Calculated properties

transition state for diffusion of P into the Si-terminated hexagonal MoSi2(10-11) surface, P coverage 1.4 atoms/nm², between the most stable surface site and the most stable subsurface site up to 2.15 Å deep / rev-vdW-DF2 (remark: the saddle leads to a state with a displaced host atom) / maximum host-atom displacement: 1.60 angstrom / strain energy in the host matrix: 4.07 eV
the transition state for diffusion of F into the Si/Ti-terminated TiSi(210) surface, axes b < c < a, the most weakly bound atom of an adsorbed layer of 10.3 F atoms/nm² (10 per cell), with the others left on the surface, between its most stable site up to 2.15 Å deep and that 2.15 to 4.3 Å deep / rev-vdW-DF2 / largest atomic displacement in the host lattice caused by all the cell's fluorine atoms together: 0.91 angstrom / lattice distortion energy of the host per cell, induced by all F atoms together: 4.33 eV
N_ad on TaSi2(10-12) (Si termination), adsorbate density 4.9 N nm⁻² (5/cell), lowest-energy position of the weakest-bound atom, remaining adsorbates on the surface / rev-vdW-DF2 / largest atomic displacement in the host lattice caused by all the cell's nitrogen atoms together: 1.02 angstrom / lattice distortion energy of the host per cell, induced by all N atoms together: 2.44 eV
atomic O on the Ni-terminated δ-Ni2Si(100) surface, axes b < a < c, 1.9 O atoms/nm², most stable site / rev-vdW-DF2 / maximum host-atom displacement: 0.16 angstrom / strain energy in the host matrix: 0.26 eV
O/W(100) penetration TS, θ_O = 1.2 atoms/nm², between the lowest energy minima in the depth ranges 0–2.15 Å and 2.15–4.3 Å / rev-vdW-DF2 / maximum host-atom displacement: 0.45 angstrom / strain energy in the host matrix: 1.78 eV
subsurface interstitial B under the Al/Co-terminated CoAl(110) surface, 1.5 B atoms/nm², most stable site up to 2.15 Å deep / rev-vdW-DF2 (remark: run without spin, though it may be magnetic; a host atom moved far off its site) / maximum host-atom displacement: 1.29 angstrom / strain energy in the host matrix: 1.99 eV
subsurface interstitial H under the Al-terminated γ-TiAl(110) surface, indices of the four-atom cell, 1.5 H atoms/nm², most stable site 2.15 to 5 Å deep / rev-vdW-DF2 / maximum host-atom displacement: 0.07 angstrom / strain energy in the host matrix: 0.04 eV
interstitial H in the subsurface of Ni/Si-terminated NiSi(010), b shortest, c longest (b < a < c), H layer of 10.4 nm⁻², 6 per cell, least tightly bound atom in the most stable site at depth ≤ 2.15 Å, with the others still on the surface / rev-vdW-DF2 / largest atomic displacement in the host lattice caused by all the cell's hydrogen atoms together: 0.17 angstrom / lattice distortion energy of the host per cell, induced by all H atoms together: 0.41 eV
atomic H on the Pd(111) surface, the most weakly bound atom of an adsorbed layer of 15.1 H atoms/nm² (9 per cell), with the others left on the surface, most stable site / rev-vdW-DF2 / largest atomic displacement in the host lattice caused by all the cell's hydrogen atoms together: 0.08 angstrom / lattice distortion energy of the host per cell, induced by all H atoms together: 0.08 eV
N_ad on NbSi2(10-12) (Si termination), adsorbate density 9.8 N nm⁻² (10/cell), lowest-energy position of the weakest-bound atom, remaining adsorbates on the surface / rev-vdW-DF2 (remark: the layer reconstructs the surface, and other reconstructions may be lower) / largest atomic displacement in the host lattice caused by all the cell's nitrogen atoms together: 1.32 angstrom / lattice distortion energy of the host per cell, induced by all N atoms together: 6.25 eV
subsurface B_i in ZrSi2(021) (Si termination), axis convention c < a < b, Γ_B = 1.6 nm⁻², preferred site 0–2.58 Å deep / rev-vdW-DF2 (remark: metastable, as a structure with a displaced host atom lies lower) / maximum host-atom displacement: 0.31 angstrom / strain energy in the host matrix: 0.42 eV